crystal & symmetry & case & method & result \\
\hline
CaCu2In & Fm-3m & - & PET-OMAD-S (machine-learned potential) & E_f -0.1 eV/atom \\
BaCu4P2 & R-3m & - & MACE-MPA-0 (machine-learned potential) & lowest optical-branch frequency at the BZ center (negative for an imaginary mode) 69.78 cm⁻¹ \\
ZrSn6 & Fm-3m & - & AM05 & aggregate compressional wave velocity V_P 3.457 km/s; polycrystalline transverse sound velocity 1.477 km/s; Debye temperature Θ_D from the average sound velocity 167.6 K \\
S (sulfur) & Cmme & at 1.5 GPa & HSE06+D3 & lowest optical-branch frequency at the BZ center (negative for an imaginary mode) 67.94 cm⁻¹ \\
AlB3N3P & R3m & - & MACE-MPA-0 (machine-learned potential) & E_f -0.6 eV/atom \\
Ta2NbPt & Fm-3m & - & rMS-RPBEl & average DOS within approximately ±0.2 eV of the Fermi level 0.952 states/eV per atom; mean Fermi speed 3.515 10⁵ m/s \\
Hf2PdAg3 & P4mm & - & DFT-PBEsol & average DOS within approximately ±0.2 eV of the Fermi level 0.471 states/eV per atom; free-carrier plasma energy averaged over all directions 3.210 eV; in-plane Drude plasma frequency 3.693 eV; c-axis Drude plasma frequency 1.903 eV; mean ρ_0 × λ over crystal directions 19.30 10⁻¹⁶ Ω m²; in-plane ρλ product 14.12 10⁻¹⁶ Ω m² \\
ordered Zn0.5Cd0.5Se0.75Te0.25 & Pm & - & Stillinger-Weber (force field) & lowest optical-branch frequency at the BZ center (negative for an imaginary mode) 67.14 cm⁻¹ \\
Lu4SnC2Sb & P-6m2 & - & HSEsol & volume per atom 20 A^3/atom \\
Sr2Ca2As2S & I4/mmm & - & DD-RSH-CAM & calculated minimum vertical band gap 1.544 eV \\
NiCu3 & Pm-3m & - & DFT-HSE06 & volume per atom 12 A^3/atom \\
GeSn8C & R3m & - & r2SCAN+rVV10 & calculated band gap E_g 0.0 eV \\